At the r2SCAN+U level, MnIn2GeO6 in R3 shows an average QTAIM atomic volume of Mn of 10.1 Å³, an average QTAIM atomic volume of In of 11.9 Å³, an average QTAIM atomic volume of Ge of 6.3 Å³ and an average QTAIM atomic volume of O of 12.5 Å³.
According to r2SCAN+U, NiHfAsO6 in P42nm has an average QTAIM atomic volume of Ni of 8.0 Å³, an average QTAIM atomic volume of Hf of 9.8 Å³, an average QTAIM atomic volume of As of 5.9 Å³ and an average QTAIM atomic volume of O of 11.8 Å³.
According to r²SCAN, HfCoRh4Zn2 in P4/mmm has an average QTAIM atomic volume of Hf of 11.8 Å³, an average QTAIM atomic volume of Co of 10.8 Å³, an average QTAIM atomic volume of Rh of 17.0 Å³ and an average QTAIM atomic volume of Zn of 11.1 Å³.
At the r²SCAN level, CaHf2Pt2 in I4/mmm shows an average QTAIM atomic volume of Ca of 14.9 Å³, an average QTAIM atomic volume of Hf of 16.1 Å³ and an average QTAIM atomic volume of Pt of 33.0 Å³.
At the r²SCAN level, Y4In5 in P63/mcm shows an average QTAIM atomic volume of Y of 18.4 Å³ and an average QTAIM atomic volume of In of 33.2 Å³.
According to r2SCAN+rVV10, MoO2(OH)2·H2O in Pc has an average QTAIM atomic volume of Mo of 9.1 Å³, an average QTAIM atomic volume of O of 16.0 Å³ and an average QTAIM atomic volume of H of 1.8 Å³.
According to r²SCAN, Ag2C2O5 in P1 has an average QTAIM atomic volume of Ag of 18.9 Å³, an average QTAIM atomic volume of C of 3.2 Å³ and an average QTAIM atomic volume of O of 13.1 Å³.
According to r²SCAN, LaCuGe in P-6m2 has an average QTAIM atomic volume of La of 22.9 Å³, an average QTAIM atomic volume of Cu of 18.3 Å³ and an average QTAIM atomic volume of Ge of 25.0 Å³.
At the r2SCAN+rVV10 level, Fr5USe5 in C2/m shows an average QTAIM atomic volume of Fr of 43.2 Å³, an average QTAIM atomic volume of U of 20.9 Å³ and an average QTAIM atomic volume of Se of 41.1 Å³.
At the r²SCAN level, BaSrCaAu2 in C2/m shows an average QTAIM atomic volume of Ba of 36.3 Å³, an average QTAIM atomic volume of Sr of 29.2 Å³, an average QTAIM atomic volume of Ca of 17.2 Å³ and an average QTAIM atomic volume of Au of 48.2 Å³.
According to r²SCAN, CaAu3Sn3 in P21/m has an average QTAIM atomic volume of Ca of 13.8 Å³, an average QTAIM atomic volume of Au of 25.5 Å³ and an average QTAIM atomic volume of Sn of 25.3 Å³.
At the r²SCAN level, Mg2Ag3Au3 in Immm shows an average QTAIM atomic volume of Mg of 5.7 Å³, an average QTAIM atomic volume of Ag of 19.1 Å³ and an average QTAIM atomic volume of Au of 23.8 Å³.